First-principles data

amorphous InGaZnO4 of low density (5.24 g/cm³), In atom (bonded to 6 O; 3.98 Å from the defect) at an O vacancy holding two H (charge 0; as two H on metals; the missing O was bonded to 1 In, 1 Ga and 1 Zn; nearest metals Ga at 1.7 Å, Zn at 1.8 Å, In at 2.7 Å, Zn at 2.8 Å and In at 3.5 Å) / HSE06 on r²SCAN geometries (remark: such values missed their lab check, which had only other elements; a learned potential made the glass) / quadrupole coupling constant C_Q of ¹¹⁵In: -155 MHz